Computed values

DFT (r2SCAN) gives Ni8GeP2 (Immm) an average net Bader charge per Ni atom of 0.07 e, an average net Bader charge per Ge atom of 0.19 e and an average net Bader charge per P atom of -0.37 e. DFT (r2SCAN) gives LaYPt2Ga2 (P-3m1) an average net Bader charge per La atom of 1.62 e, an average net Bader charge per Y atom of 1.75 e, an average net Bader charge per Pt atom of -1.68 e and an average net Bader charge per Ga atom of -0.01 e. DFT (r2SCAN) predicts that Ba8RhPt2Ag (P2/m) has an average net Bader charge per Ba atom of 0.91 e, an average net Bader charge per Rh atom of -2.00 e, an average net Bader charge per Pt atom of -1.89 e and an average net Bader charge per Ag atom of -1.49 e. DFT (r2SCAN) predicts that TiPdIn2 (P4/mmm) has an average net Bader charge per Ti atom of 0.87 e, an average net Bader charge per Pd atom of -0.63 e and an average net Bader charge per In atom of -0.12 e. r2SCAN+rVV10 predicts that C5H6N2S (C2/c) has an average net Bader charge per C atom of 0.22 e, an average net Bader charge per H atom of 0.28 e, an average net Bader charge per N atom of -1.32 e and an average net Bader charge per S atom of -0.17 e. DFT (r2SCAN) predicts that Y3Ga4Ge2 (C2/m) has an average net Bader charge per Y atom of 1.61 e, an average net Bader charge per Ga atom of -0.65 e and an average net Bader charge per Ge atom of -1.12 e. r2SCAN+rVV10 gives Tl5GaCl6 (C2/m) an average net Bader charge per Tl atom of 0.73 e, an average net Bader charge per Ga atom of 0.74 e and an average net Bader charge per Cl atom of -0.73 e. DFT (r2SCAN) predicts that Ir3Te4Se2 (C2/m) has an average net Bader charge per Ir atom of -0.21 e, an average net Bader charge per Te atom of 0.24 e and an average net Bader charge per Se atom of -0.18 e. DFT (r2SCAN) predicts that PdCu2Au2 (Cmc21) has an average net Bader charge per Pd atom of -0.09 e, an average net Bader charge per Cu atom of 0.34 e and an average net Bader charge per Au atom of -0.29 e. DFT (r2SCAN) predicts that VNiPd2As2 (Pmc21) has an average net Bader charge per V atom of 1.16 e, an average net Bader charge per Ni atom of -0.02 e, an average net Bader charge per Pd atom of -0.13 e and an average net Bader charge per As atom of -0.44 e. r2SCAN+U gives CeFe2F8 (Cm) an average net Bader charge per Ce atom of 2.41 e, an average net Bader charge per Fe atom of 1.88 e and an average net Bader charge per F atom of -0.77 e. DFT (r2SCAN) predicts that Co2Ga (I4/mmm) has an average net Bader charge per Co atom of -0.11 e and an average net Bader charge per Ga atom of 0.21 e.